DFT results

According to HSE06 (partly with r2SCAN force constants) + 3- and 4-phonon and isotope scattering, diamond cubic silicon (space group Fd-3m) (remark: not checked against measurements) has a mean phonon scattering rate at 300 K (1 THz) of 0.93 ns⁻¹, a mean phonon scattering rate at 300 K (1.5 THz) of 2.4 ns⁻¹, a mean phonon scattering rate at 300 K (2 THz) of 5.0 ns⁻¹, a mean phonon scattering rate at 300 K (3 THz) of 13 ns⁻¹, a mean phonon scattering rate at 300 K (4 THz) of 39 ns⁻¹ and a mean phonon scattering rate at 300 K (6 THz) of 56 ns⁻¹.
According to HSE06 (partly with r2SCAN force constants) + 3- and 4-phonon and isotope scattering, wurtzite aluminum nitride (space group P63mc) (remark: not checked against measurements) has a mean phonon scattering rate at 300 K (2 THz) of 3.3 ns⁻¹, a mean phonon scattering rate at 300 K (3 THz) of 7.3 ns⁻¹, a mean phonon scattering rate at 300 K (4 THz) of 14 ns⁻¹, a mean phonon scattering rate at 300 K (6 THz) of 32 ns⁻¹, a mean phonon scattering rate at 300 K (8 THz) of 66 ns⁻¹ and a mean phonon scattering rate at 300 K (12 THz) of 150 ns⁻¹.
According to HSE06 (partly with r2SCAN force constants) + 3- and 4-phonon and isotope scattering, cubic zinc selenide (remark: not checked against measurements) has a mean phonon scattering rate at 300 K (0.5 THz) of 4.9 ns⁻¹, a mean phonon scattering rate at 300 K (1 THz) of 9.6 ns⁻¹, a mean phonon scattering rate at 300 K (1.5 THz) of 32 ns⁻¹, a mean phonon scattering rate at 300 K (2 THz) of 69 ns⁻¹ and a mean phonon scattering rate at 300 K (3 THz) of 88 ns⁻¹.
According to HSE06 (partly with r2SCAN force constants) + 3- and 4-phonon and isotope scattering, beta-Ga2O3 (space group C2/m) (remark: not checked against measurements; the longest shear waves are probably too slow) has a mean phonon scattering rate at 300 K (1 THz) of 19 ns⁻¹.
At the HSE06 (partly with r2SCAN force constants) + 3- and 4-phonon and isotope scattering level, cubic gallium arsenide (remark: not checked against measurements) shows a mean phonon scattering rate at 300 K (0.5 THz) of 1.7 ns⁻¹, a mean phonon scattering rate at 300 K (1 THz) of 4.3 ns⁻¹, a mean phonon scattering rate at 300 K (1.5 THz) of 7.9 ns⁻¹, a mean phonon scattering rate at 300 K (2 THz) of 27 ns⁻¹, a mean phonon scattering rate at 300 K (3 THz) of 50 ns⁻¹ and a mean phonon scattering rate at 300 K (4 THz) of 69 ns⁻¹.
At the PBEsol (partly with r2SCAN force constants) + 3- and 4-phonon and isotope scattering level, cubic indium arsenide (space group F-43m) (remark: not checked against measurements; the host's gap nearly or wholly closes in this functional) shows a mean phonon scattering rate at 300 K (0.5 THz) of 3.2 ns⁻¹, a mean phonon scattering rate at 300 K (1 THz) of 7.5 ns⁻¹, a mean phonon scattering rate at 300 K (1.5 THz) of 40 ns⁻¹ and a mean phonon scattering rate at 300 K (2 THz) of 110 ns⁻¹.
According to HSE06 (partly with r2SCAN force constants) + 3- and 4-phonon and isotope scattering, zincblende aluminum arsenide (remark: not checked against measurements) has a mean phonon scattering rate at 300 K (0.5 THz) of 0.98 ns⁻¹, a mean phonon scattering rate at 300 K (1 THz) of 3.2 ns⁻¹, a mean phonon scattering rate at 300 K (1.5 THz) of 4.4 ns⁻¹, a mean phonon scattering rate at 300 K (2 THz) of 7.2 ns⁻¹, a mean phonon scattering rate at 300 K (3 THz) of 19 ns⁻¹ and a mean phonon scattering rate at 300 K (4 THz) of 47 ns⁻¹.
According to HSE06 (partly with r2SCAN force constants) + 3- and 4-phonon and isotope scattering, wurtzite gallium nitride (remark: not checked against measurements) has a mean phonon scattering rate at 300 K (1 THz) of 1.2 ns⁻¹, a mean phonon scattering rate at 300 K (1.5 THz) of 2.2 ns⁻¹, a mean phonon scattering rate at 300 K (2 THz) of 3.8 ns⁻¹, a mean phonon scattering rate at 300 K (3 THz) of 12 ns⁻¹, a mean phonon scattering rate at 300 K (4 THz) of 30 ns⁻¹ and a mean phonon scattering rate at 300 K (6 THz) of 29 ns⁻¹.
At the HSE06 (partly with r2SCAN force constants) + 3- and 4-phonon and isotope scattering level, rutile tin dioxide (remark: not checked against measurements) shows a mean phonon scattering rate at 300 K (1.5 THz) of 14 ns⁻¹, a mean phonon scattering rate at 300 K (2 THz) of 25 ns⁻¹, a mean phonon scattering rate at 300 K (3 THz) of 51 ns⁻¹, a mean phonon scattering rate at 300 K (4 THz) of 90 ns⁻¹, a mean phonon scattering rate at 300 K (6 THz) of 170 ns⁻¹ and a mean phonon scattering rate at 300 K (8 THz) of 220 ns⁻¹.
According to r2SCAN + 3- and 4-phonon and isotope scattering, zincblende Ge0.5Si0.5 (ordered approximant) (remark: not checked against measurements; the real, disordered material conducts heat much less well) has a mean phonon scattering rate at 300 K (0.5 THz) of 0.83 ns⁻¹, a mean phonon scattering rate at 300 K (1 THz) of 1.7 ns⁻¹, a mean phonon scattering rate at 300 K (1.5 THz) of 2.9 ns⁻¹, a mean phonon scattering rate at 300 K (2 THz) of 4.0 ns⁻¹, a mean phonon scattering rate at 300 K (3 THz) of 23 ns⁻¹ and a mean phonon scattering rate at 300 K (4 THz) of 33 ns⁻¹.
At the r2SCAN + 3- and 4-phonon and isotope scattering level, corundum (alumina) (remark: not checked against measurements) shows a mean phonon scattering rate at 300 K (2 THz) of 38 ns⁻¹, a mean phonon scattering rate at 300 K (3 THz) of 80 ns⁻¹, a mean phonon scattering rate at 300 K (4 THz) of 130 ns⁻¹, a mean phonon scattering rate at 300 K (6 THz) of 260 ns⁻¹, a mean phonon scattering rate at 300 K (8 THz) of 360 ns⁻¹ and a mean phonon scattering rate at 300 K (12 THz) of 350 ns⁻¹.
According to PBEsol (partly with r2SCAN force constants) + 3- and 4-phonon and isotope scattering, C (space group Fd-3m) (remark: not checked against measurements) has a mean phonon scattering rate at 300 K (4 THz) of 4.2 ns⁻¹, a mean phonon scattering rate at 300 K (6 THz) of 8.3 ns⁻¹, a mean phonon scattering rate at 300 K (8 THz) of 13 ns⁻¹, a mean phonon scattering rate at 300 K (12 THz) of 19 ns⁻¹, a mean phonon scattering rate at 300 K (16 THz) of 22 ns⁻¹ and a mean phonon scattering rate at 300 K (24 THz) of 42 ns⁻¹.